DFT results

Mo (Im3̄m), in biaxial tension in (100), equal strains in the plane, free along its normal; RPBE (remark: not checked against measurements); ideal biaxial strength (first peak of the true stress): 26.6 GPa; engineering biaxial strain at the peak stress: 8.5 %
SiO₂ (P3₁21), α-quartz structure, in biaxial tension in (10-10), equal strains in the plane, free along its normal; DFT-r2SCAN (remark: not checked against measurements; the crystal gives way abruptly); ideal biaxial strength (first peak of the true stress): 35.5 GPa; engineering biaxial strain at the peak stress: 22.5 %
HfO2 (P21/c), baddeleyite structure, axes a < b < c, β = 100°, in biaxial tension in (001), equal strains in the plane, free along its normal; RPBE (remark: not checked against measurements; the crystal gives way abruptly); ideal biaxial strength (first peak of the true stress): 11.1 GPa; engineering biaxial strain at the peak stress: 3.8 %
Ta (Im-3m), in biaxial tension in (100), equal strains in the plane, free along its normal; RPBE (remark: not checked against measurements; the functionals may not fail in the same way); ideal biaxial strength (first peak of the true stress): 5.95 GPa; engineering biaxial strain at the peak stress: 3.5 %
Rh (Fm3̄m), in biaxial tension in (110), equal strains in the plane, free along its normal; RPBE (remark: not checked against measurements; in r2SCAN an instability sets in before the peak); ideal biaxial strength (first peak of the true stress): 32.0 GPa; engineering biaxial strain at the peak stress: 14 %
GaN (P6₃mc), wurtzite structure, in biaxial tension in (11-20), equal strains in the plane, free along its normal; DFT-PBEsol (remark: not checked against measurements; in r2SCAN an instability sets in before the peak); ideal biaxial strength (first peak of the true stress): 33.4 GPa; engineering biaxial strain at the peak stress: 16 %
TaN (P6̄m2), WC-type structure, in biaxial tension in (11-20), equal strains in the plane, free along its normal; RPBE (remark: not checked against measurements); ideal biaxial strength (first peak of the true stress): 46.5 GPa; engineering biaxial strain at the peak stress: 12 %
CoSi₂ (Fm3̄m), fluorite-type structure, in biaxial tension in (100), equal strains in the plane, free along its normal; DFT-r2SCAN (remark: not checked against measurements; in r2SCAN an instability sets in before the peak); ideal biaxial strength (first peak of the true stress): 32.4 GPa; engineering biaxial strain at the peak stress: 24 %; ratio of the ideal strength to the biaxial modulus: 0.141
Ge (Fd3̄m), in biaxial tension in (100), equal strains in the plane, free along its normal; HSE06 on r2SCAN geometries (remark: not checked against measurements); ideal biaxial strength (estimated at r2SCAN's peak strain): 10.7 GPa
LiTaO3 (R3c), LiNbO3-type structure, in biaxial tension in (10-10), equal strains in the plane, free along its normal; HSE06 on r2SCAN geometries (remark: not checked against measurements; in r2SCAN an instability sets in before the peak); ideal biaxial strength (estimated at r2SCAN's peak strain): 12.2 GPa
W (Im-3m), in biaxial tension in (100), equal strains in the plane, free along its normal; DFT-PBEsol (remark: not checked against measurements); ideal biaxial strength (first peak of the true stress): 33.9 GPa; engineering biaxial strain at the peak stress: 8.6 %
AlN (P6₃mc), wurtzite structure, in biaxial tension in (10-10), equal strains in the plane, free along its normal; RPBE (remark: not checked against measurements); ideal biaxial strength (first peak of the true stress): 34.9 GPa; engineering biaxial strain at the peak stress: 16 %
Ir (Fm-3m), in biaxial tension in (100), equal strains in the plane, free along its normal; RPBE (remark: not checked against measurements; in r2SCAN an instability sets in before the peak); ideal biaxial strength (first peak of the true stress): 34.5 GPa; engineering biaxial strain at the peak stress: 11.1 %
TiSi₂ (Fddd), C54 structure, axes b < a < c, in biaxial tension in (100), equal strains in the plane, free along its normal; DFT-PBEsol (remark: not checked against measurements; in r2SCAN an instability sets in before the peak); ideal biaxial strength (first peak of the true stress): 27.3 GPa; engineering biaxial strain at the peak stress: 12 %
RuAl (Pm3̄m), in biaxial tension in (111), equal strains in the plane, free along its normal; RPBE (remark: not checked against measurements; in r2SCAN an instability sets in before the peak); ideal biaxial strength (first peak of the true stress): 31.8 GPa; engineering biaxial strain at the peak stress: 18 %
MoSi₂ (I4/mmm), C11b structure, in biaxial tension in (001), equal strains in the plane, free along its normal; DFT-PBEsol (remark: not checked against measurements); ideal biaxial strength (first peak of the true stress): 35.4 GPa; engineering biaxial strain at the peak stress: 16 %